Computed values

r²SCAN run on Bi at the Σ13 symmetric tilt grain boundary of bcc Mo with boundary plane (431) and tilt axis [-111], substituting for Mo 3.5 Å from the boundary plane, one solute atom per 1.01 nm² (remark: this method missed its lab check) finished: segregation energy from a substitutional site in bulk Mo (negative if bound) = -0.13 eV